Q: What does DFT (r2SCAN) give for monoclinic ZrTaSi$_2$ (space group P2$_1$/m, monoclinic) (remark: doubtful: it includes the strain energy of another functional's geometry)?
A: The formation energy is -0.68 eV/atom.

Task: estimate the DFT-PBEsol result for trigonal MgZnSe$_2$ (space group P3m1, trigonal).
Answer: formation energy -0.92 eV/atom

Q: What does DFT-PBE give for trigonal CdHgZnTe$_3$ (space group P3m1, trigonal)?
A: The formation energy is -0.34 eV/atom.

Task: estimate the MACE-MPA-0 (machine-learned potential) result for orthorhombic CsTiSSe (space group Pmm2, orthorhombic).
Answer: formation energy -1.06 eV/atom

Q: What does PET-OMAD-S+D3(BJ) (machine-learned potential) give for CdHgSSe (space group P3m1)?
A: The formation energy is -0.36 eV/atom.

Task: estimate the PW91 result for tetragonal Sc$_3$InN$_4$ (space group P4/mmm, tetragonal).
Answer: formation energy -1.60 eV/atom

Task: estimate the DFT (r2SCAN) result for SMoO6 (space group P4/mmm) (remark: doubtful: it includes the strain energy of another functional's geometry).
Answer: formation energy -1.04 eV/atom

Q: What does MACE-MPA-0 (machine-learned potential) give for La2Au4AgGa (space group R-3m)?
A: The formation energy is -0.63 eV/atom.